At the r2SCAN+D3(BJ) level, the (11-20) surface of HfNbWC3 (P3m1) (7.9 Å film) shows an E_surf of 3.5 J m⁻².
At the MACE-MPA-0 (machine-learned potential) level, the SrCoNiP2(100) surface (I-4m2, #119) (film thickness 5.7 Å) shows an E_surf of 1.2 J m⁻².
According to r2SCAN, the In4PAsSb2(11-20) surface (P3m1, #156) (film thickness 4.4 Å) has an E_surf of 0.4 J m⁻².
According to PET-OMat-S (machine-learned potential), the (010) surface of Zr2Ti3N5 (Immm) (4.4 Å film) has an E_surf of 1.2 J m⁻².
According to HSE06, the Mg2HfPt3(10-10) surface (P-3m1, #164) (film thickness 11.8 Å) (remark: doubtful: it includes the strain energy of another functional's geometry) has an E_surf of 1.6 J m⁻².
At the HISS level, the Ag2CdGeSe3Te(010) surface (Cm, #8) (film thickness 4.2 Å) (remark: doubtful: it includes the strain energy of another functional's geometry) shows an E_surf of 0.4 J m⁻².
According to PET-OMat-S (machine-learned potential), the ScBiS3(100) surface (P21/m, #11) (film thickness 12.2 Å) has an E_surf of 0.5 J m⁻².
According to HSE06, the SrRuGa(101) surface (P4/nmm, #129) (film thickness 11.3 Å) (remark: doubtful: it includes the strain energy of another functional's geometry) has an E_surf of 1.1 J m⁻².
According to HSE06, the CaYIr2Ga(100) surface (Imm2, #44) (film thickness 10.1 Å) (remark: doubtful: it includes the strain energy of another functional's geometry) has an E_surf of 1.3 J m⁻².
According to r2SCAN+SOC, the Te(001) surface (Pm-3m, #221) (film thickness 6.5 Å) (remark: doubtful: it includes the strain energy of another functional's geometry) has an E_surf of 0.3 J m⁻².
At the HSE06 level, the In2AlPAs2(10-10) surface (P-3m1, #164) (film thickness 6.7 Å) (remark: doubtful: it includes the strain energy of another functional's geometry) shows an E_surf of 0.3 J m⁻².
At the PET-OMat-S (machine-learned potential) level, the Ba4IrCuZn2(11-20) surface (P-6m2, #187) (film thickness 4.4 Å) shows an E_surf of 0.4 J m⁻².
At the r2SCAN level, the In3AlN3P(11-20) surface (P3m1, #156) (film thickness 8.9 Å) shows an E_surf of 0.6 J m⁻².
According to HSE06, the cubic LiI(110) surface (film thickness 6.3 Å) has an E_surf of 0.2 J m⁻².
At the PBEsol level, the α-MoB(100) surface (film thickness 7.8 Å) shows an E_surf of 4.0 J m⁻².
At the PBEsol level, the Ni2CuIn2(10-10) surface (P-3m1, #164) (film thickness 10.7 Å) shows an E_surf of 1.7 J m⁻².